## the reaction Co(CH2CHCH2)(CO)2* → Co(CH2CHCH2)(CO)* + CO* on Co/Si-terminated CoSi(100)
harmonic transition-state theory on rev-vdW-DF2 results
remark: this method missed its lab check on barriers; the barrier may be too low, as DFT didn't follow the whole path
log10 of the forward rate constant in s⁻¹ (200 °C): 10.5
log10 of the forward rate constant in s⁻¹ (300 °C): 10.9
log10 of the forward rate constant in s⁻¹ (400 °C): 11.2
log10 of the backward rate constant in s⁻¹ (300 °C, per site at unit coverages): 5.6

## the reaction (CH3)3CNH* → (CH3)3CN* + H* on Si-terminated TaSi2(10-12)
harmonic transition-state theory on rev-vdW-DF2 results
remark: this method missed its lab check on barriers
log10 of the forward rate constant in s⁻¹ (200 °C): 3.0
log10 of the forward rate constant in s⁻¹ (300 °C): 4.8
log10 of the forward rate constant in s⁻¹ (400 °C): 6.1
log10 of the backward rate constant in s⁻¹ (300 °C, per site at unit coverages): 4.3